DFT results

crystal	space group	system	functional	remark	result
porous methylated silica glass (SiCOH) containing two CH3 groups per three Si (modeled by Si<sub>27</sub>C<sub>18</sub>O<sub>45</sub>H<sub>54</sub>)	-	reaction Si-O + NH3 → Si-NH2 + H-O of one molecule with one Si-O bond, at a typical Si–O–Si linkage of 137°, breaking bond 1.63 Å, target Si bonded to 4 O, leaving O to 2 Si	PBE0-D3(BJ) on r2SCAN+rVV10 geometries	barely checked against measurements; the glass is a bond-switching model; probably about 0.2 eV too low, to judge by coupled cluster on molecules	E<sub>TS</sub> (vs. free gas + empty glass) 1.63 eV; transition-state energy above the molecule's lowest state beside the bond 1.41 eV
amorphous In-Zn oxide (In:Zn = 1:3)	-	Zn atom (neighbours O at 1.94, 1.98, 1.99 and 2.08 Å; nearest metal Zn at 2.69 Å), defect-free, quenched sample 4	r²SCAN	not checked against measurements; a learned potential made the glass	initial-state contribution to the Zn 1s binding energy shift from the average over Zn atoms in the defect-free film -0.15 eV
gas-phase reaction Ga(C5Me5) → Ga + C5Me5	-	-	ωB97M-V//PBE0-D3(BJ)	not checked against measurements	ΔH<sub>diss</sub>(298 K) of the bond 321.9 kJ mol⁻¹; free energy change ΔG for the reaction at 298 K, 1 bar 274 kJ mol⁻¹; free energy change ΔG for the reaction at 500 K, 1 bar 242 kJ mol⁻¹; free energy change ΔG for the reaction at 700 K, 1 bar 209 kJ mol⁻¹
the aqueous cleavage of the Si-O bond of Si(NH2)(OH)2-OSiH3 (a cluster model of silicon oxynitride) by HF with H3O⁺	-	3 further explicit waters, etchant at 1 mol/L, its parts already together, an alternative to the lowest path found, associative path	LC-ωPBE-D3(BJ)/SMD//B3LYP-D4	this method missed its lab check	overall free-energy barrier ΔG‡ (25 °C, largest climb from the reactants or any earlier minimum) 61.3 kJ mol⁻¹
fluorinated silica glass (SiOF) at 7 at.% F (simulated as Si<sub>36</sub>F<sub>8</sub>O<sub>68</sub>)	-	one NH3 molecule	transition-state theory on PBE0-D3(BJ) on r2SCAN+rVV10 geometries	not checked against measurements; the glass is a bond-switching model; may hold only below about 10^5 Pa; uncertain by an order of magnitude or more; a real film may be far more permeable; in some cells a lower path may be missing	dilute-gas permeability at 25 °C (log10 of the value in mol/(m s Pa), median of 5 cells) -22.2
gaseous NiCpH	-	name: (cyclopentadienyl)hydridonickel	ωB97M-V without VV10//ωB97X-D3(BJ)	not checked against measurements	average static electronic dipole polarizability 11.9 Å3
cubic yttrium oxide	No. 206	B hopping between interstitial positions, path: the lowest for long-range travel, charge +3	GGA-PBEsol	a rival form or path lies close; not checked against measurements	lowest principal value of the migration dipole tensor, P<sub>saddle</sub> − ⟨P<sub>ground</sub>⟩ with the ground state averaged over its orientations (positive when it dilates the lattice) -10.7 eV; intermediate principal value of the saddle-point elastic dipole tensor relative to the orientation-averaged ground state (positive = expansive) 0.1 eV; largest principal value of the saddle-point elastic dipole tensor relative to the orientationally averaged ground-state dipole tensor (positive for lattice expansion) 1.2 eV
silicon-terminated FeB-type TiSi(100) with an atomically flat, uncontaminated surface	-	cleaved so that the top layer lies 0.57 Å above the next layer, (Si), 1×1 cell	LAK + Boltzmann transport	the same calculation in r2SCAN missed its lab check on pure metals	complement of the specularity parameter, 1 - p (0 for specular scattering) 0.320; excess resistivity × film thickness per surface, thick-film limit, mean over current directions 18.43 μΩ cm nm; thickness-normalized surface resistivity contribution, Δρ·t per surface, thick film, [010] current direction 20.36 μΩ cm nm; thickness-normalized surface resistivity contribution, Δρ·t per surface, thick film, [001] current direction 16.50 μΩ cm nm; fraction of drift momentum lost in electron scattering, 1 - p, before relaxation (0 if specular) 0.302; thickness-normalised excess resistivity Δρ·d for one surface of a thick film, 100% diffuse scattering 57.61 μΩ cm nm